First-principles data

| compound | symmetry | system | observed | theory | result |
|---|---|---|---|---|---|
| 2H delafossite copper aluminum oxide(11-20) surface | - | 7.2 Å film | - | PBE | surface energy 1.28 J/m² |
| Zn2CdSe3 | P6_3mc | neutral Zn vacancy defect (site 2 of 2), 48-atom cell, from the pure elements | - | r2SCAN | formation energy 3.65 eV |
| AlBaGe | P-6m2 | Ga-for-Al substitution, under +2.25% of biaxial strain in the (0001) plane (on the ordered crystal's own axes), 1 in 8 | - | WC | density of states within about 0.4 eV of the Fermi level 0.550 states/eV per atom |
| zinc-blende gallium nitride(110) surface | F-43m | 4.8 Å film | bulk GaN (zincblende, F-43m): band gap 3.3 eV (0 K, direct) | PBE0@PBE | calculated smallest direct gap 3.493 eV |